Calculated properties

## WAl12 (Im-3), Zr_Al, 1-in-24 replacement
LDA results
electronic DOS in a window of about ±0.4 eV centered on the Fermi energy: 0.392 states/eV per atom

## InAl3P3Sb (R3m), (11-20)-oriented surface, 8.1 Å slab
r2SCAN results
electron affinity (EA): 4.06 eV

## Si3C (Cmcm), (001) surface, 8.3 Å film
r2SCAN results
electronic DOS in a window of about ±0.2 eV centered on the Fermi energy: 0.447 states/eV per atom

## Ru2Ni3PtAl6 (P4/mmm)
PBEsol results
electronic DOS in a window of about ±0.4 eV centered on the Fermi energy: 0.390 states/eV per atom